Calculated properties

crystal & symmetry & case & method & remark & result & lab value \\
\hline
Cr3BO6 & Pnma & - & HSE06 & the magnetic order is undecided & net magnetic moment μ 0.00 μ_B/atom & - \\
CuTaO3 & C2/m & - & r2SCAN & - & ρ 7.07 g cm⁻³; energy relative to competing phases 42 meV/atom; cohesive energy 6.35 eV/atom & - \\
Sr3Fe2O5 & Immm & - & r2SCAN+U & - & G-modulus 61 GPa; E-modulus 154 GPa & - \\
Ti3WMo2B4 & Amm2 & - & r2SCAN & - & formation energy per atom -0.72 eV/atom & - \\
BaCdS2 & Pmc21 & start: HSE06 & G0W0@HSE06 & - & minimum direct G0W0 band gap (HSE06 starting point) 2.95 eV; minimum direct gap minus fundamental gap (G0W0 on HSE06) 0.00 eV & - \\
CdTe (cadmium telluride) & - & - & r2SCAN+rVV10 & - & ρ 5.75 g cm⁻³; energy relative to competing phases -287 meV/atom; cohesive energy 2.43 eV/atom & density 5.8569 g/cm³ (sphalerite, 298 K, X-ray density), cohesive energy 2.08 eV per atom (β, 298 K) \\
HfSe5 & Cmcm & (010)-oriented surface & r2SCAN+rVV10 & - & valence band maximum below the vacuum level 5.27 eV & - \\
K2Ga3 & I4/mmm & (213)-oriented surface & r2SCAN & - & specific surface energy 0.40 J/m^2 & - \\
Tl3OCl & P63/mmc & (10-11)-oriented surface & r2SCAN+rVV10 & - & specific surface energy 0.31 J/m^2 & - \\
Fe3B2 & P4/mbm & - & r2SCAN & - & formation energy per atom -0.26 eV/atom & - \\
GdAlF6 & Fm-3m & - & r2SCAN & - & formation energy per atom -4.09 eV/atom & - \\
MgFeCrO4 & Imma & - & r2SCAN+U & - & net magnetic moment μ 0.29 μ_B/atom & - \\